{"compound": "RbGe3NbO9", "space_group": "P-6c2", "method": "DFT-r2SCAN", "dominant Raman mode frequency [1/cm]": 453, "% of total integrated Raman intensity in the dominant peak": 28, "Raman efficiency of the strongest peak [×10⁻⁹ per cm per sr]": 110, "total Raman efficiency S_tot [×10⁻⁹ per cm per sr]": 400, "average electronic contribution to the dielectric constant": 3.14}